DFT results

PET-MAD-S 1.6 (machine-learned potential) run on Ba2ScTaO6 (Amm2) finished: volume = 14.1 Å³ per atom
SevenNet-l3i5 (machine-learned potential) run on Cd3InAlO6 (R3m) finished: energy of formation = -1.34 eV per atom
revPBE run on Li4AsH (I41/a), -1.5% uniaxial strain along [001] finished: volume = 15.7 Å³ per atom
MACE-MPA-0 (machine-learned potential) run on Al4P2BiSb (Pmm2) finished: volume = 25.4 Å³ per atom
PBE+U run on BaCoFeF7 (C2) finished: energy of formation = -3.06 eV per atom
PBEsol run on SrZrPt4 (F-43m), +0.75% (110) biaxial strain finished: density of states within about 0.2 eV of the Fermi level = 0.491 states/eV per atom, energy relative to the unstrained cell = 1.324 meV/atom, mean in-plane stress, positive in tension = 1.451 GPa
PBE run on HfTiSi2 (P21/m) finished: density of states within about 0.2 eV of the Fermi level = 0.269 states/eV per atom
Tersoff (force field) run on wurtzite ZnO (P6_3mc), [11-20] axis strained uniaxially by +1% finished: lowest optical phonon at the zone centre (negative if imaginary) = 129.0 cm⁻¹